First-principles data

| Formula | Symmetry | System | Theory | Remark | Result |
|---|---|---|---|---|---|
| cubic GaAl₃P₄ | P-43m, No. 215 | cadmium-for-aluminum substitution (CdAl), ordered alloy, chemical potentials referenced to the elemental phases | rev-vdW-DF2 with HSE06 band edges | not checked against measurements | energy of defect formation with the Fermi level at the gap centre 1.76 eV; equilibrium charge state for a mid-gap Fermi level -1 e |
| reactant complex of the gas-phase ligand exchange Rh(hfac)(CO)2 + AlH(CH3)2 → RhH(CO)2 + Al(hfac)(CH3)2 | - | singlet; hfac: hexafluoroacetylacetonate | ωB97X-D3(BJ) | - | interatomic distance R(Rh-O) for the bond cleaved during the reaction 2.08 Å; Mayer bond index of the Rh-O bond that the reaction cleaves 0.30; interatomic distance R(Al-H) for the bond cleaved during the reaction 1.59 Å; Mayer bond index of the Al-H bond that the reaction cleaves 0.95; d(Rh–H) for the bond formed by the reaction 3.41 Å; Rh–H Mayer BO (bond made in the reaction) 0.02 |